DFT results

* clean Ru(0001) surface, reaction [C3H4F3S]* + Ru(tmm)(CO)3 → [C3H4F3S]Ru(tmm)(CO)2* + CO (Ru(tmm)(CO)3 = tricarbonyl(trimethylenemethane)ruthenium) at a full inhibitor layer of CF3C2H4SH (bound by CF3C2H4SH → C3H4SF3* + ½ H2; 5.7 per nm²), 1.57 nm² supercell, gas pressure 10 Pa: transition-state theory on optB88-vdW//r2SCAN+rVV10 (remark: not checked against measurements; from a constrained structure, not a true saddle; its electronic state is in doubt; the final products' energy is unknown; with estimated vibrations) log10(r_net / s⁻¹) per site at 150 °C, competing reactions neglected -111.9, log10(r_net / s⁻¹) per site at 250 °C, competing reactions neglected -90.7, log10(r_net / s⁻¹) per site at 350 °C, competing reactions neglected -76.3
* a-HfO₂ slab with 6.7 surface OH per nm², tetrakis(dimethylamido)hafnium adsorbed on a full inhibitor layer of isopropanol (bound by iPrOH + OH* → C3H7O* + H2O; 5.0 per nm²), A = 1.19 nm² per cell: rev-vdW-DF2//r2SCAN+rVV10 (remark: not checked against measurements; one patch of a glass that a learned potential made) adsorption energy for molecular (undissociated) adsorption, negative if favorable -0.63 eV